Simulation summary

ordered W0.5Mo0.5, (100) surface slab, t ≈ 8 Å, outermost Mo atoms replaced with Nb; r²SCAN; work function Φ: 4.02 eV
Ba3NiO4 (space group R-3c, no. 167), barium-site sodium (Na_Ba), site fraction 1/12; vdW-DF2; total magnetization of the cell: 9 μB; max. atomic spin moment m_s: 1.410 μB
Zr3GeO8 (space group I-42m), Be substituting for Ge, 1 in 4; MS0; total magnetization of the cell: 2 μB; max. atomic spin moment m_s: 0.418 μB
Cd8S3Se3Te2 (space group Pm), neutral H interstitial, 32-atom cell, from the pure elements; r2SCAN+rVV10 (remark: doubtful: it includes the strain energy of another functional's geometry); energy of formation: 1.73 eV
V3Ni (space group Pm-3n, no. 223), nickel-site tungsten (W_Ni), site fraction 1/8; OFR2 (remark: doubtful: it includes the strain energy of another functional's geometry); substitution energy: 0.71 eV
Pd3Al (space group I4/mcm, no. 140), neutral aluminum vacancy defect (Vac_Al), 32-atom supercell, Al-rich conditions; HSE06 (remark: doubtful: it includes the strain energy of another functional's geometry); energy of formation: 4.12 eV
IrCo4Pt(10-10) surface (space group P-3m1, no. 164), 4.5 Å thin film; PBEsol; work function Φ: 4.97 eV
SrPdSi3 (space group I4mm, no. 107), silicon-site tin (Sn_Si) (5-fold site), site fraction 1/27; HSE06; average DOS within approximately ±0.4 eV of the Fermi level: 0.284 states/eV per atom
BaPd2SnSb (space group P4/nmm), (100) surface, 7.0 Å film; r²SCAN; surface energy per unit area: 0.78 J/m2
RuCo5Ni (space group R3m), (11-20) surface, 3.8 Å film; PBEsol; surface energy per unit area: 2.86 J/m2
CaMg6In4 (space group P-6m2, no. 187), indium-site cadmium (Cd_In) (6-fold site), site fraction 1/12; mTASK; average DOS within approximately ±0.4 eV of the Fermi level: 0.289 states/eV per atom
Ti8ZnSb2 (space group C2/m, no. 12); HSE06; calculated E_g: 0.00 eV
Co3Pt4Ni2, (100) film, about 8 Å thick (on the ordered crystal's own axes), with Pd for the outermost Pt; HSE06; magnetic moment per atom: 1.14 μB per atom
Ag4TiTe4 (space group I-42m, no. 121), titanium-site antimony (Sb_Ti), site fraction 1/4; vdW-DF-cx (remark: doubtful: it includes the strain energy of another functional's geometry); substitution energy: 3.04 eV
MoNi2Si2(100) surface (space group P4/mbm, no. 127), 6.7 Å thin film; LDA; average DOS within approximately ±0.2 eV of the Fermi level: 0.650 states/eV per atom
Zr6Ru5Pd(001) surface (space group Immm, no. 71), 20.7 Å thin film; PBEsol; work function Φ: 4.17 eV
AuSn3 (space group C2, no. 5), neutral gold vacancy defect (Vac_Au) (site 3 of 3), 32-atom supercell, Sn-rich conditions; MACE-MPA-0 (machine-learned potential); energy of formation: 0.44 eV
ordered Y4Ge2.5Sn0.5 (space group I-4, no. 82), germanium-site aluminum (Al_Ge) (site 1 of 2), Al doping level: 20%; r²SCAN; lattice parameter along the a axis: 9.000 Å; unit-cell parameter c: 8.911 Å; mean dopant-site bond length (CN = 8): 3.128 Å; relative variation of the volume per atom: 1.423 %
CdI2-type NiO2, oxygen-site phosphorus (P_O), site fraction 1/18; r2SCAN+rVV10; substitution energy: -1.50 eV
ordered Hg0.5Zn0.5Se (space group P-4m2, no. 115), zinc-site silver (Ag_Zn), site fraction 1/8; PET-MAD-S 1.6 (machine-learned potential); substitution energy: 1.76 eV
Mg2TiSn (space group P4/mmm, no. 123), neutral antisite titanium on the magnesium sublattice (Ti_Mg), 32-atom cell, chemical potentials of the pure elements; MACE-MPA-0 (machine-learned potential); energy of formation: 0.00 eV
MgBeCd2Te4 (space group Cm), (010) surface, 11.0 Å film; BLYP; electron affinity: 3.36 eV
2H-ZnS, zinc-site zirconium (Zr_Zn), site fraction 1/18; AM05 (remark: doubtful: the moment doesn't fit the electron count, so bands are partly filled on this k-mesh); total magnetization of the cell: 1.748 μB; max. atomic spin moment m_s: 0.985 μB
ZnO(100) surface (space group Pnma, no. 62), 14.2 Å thin film; HSE06; surface energy per unit area: 0.74 J/m2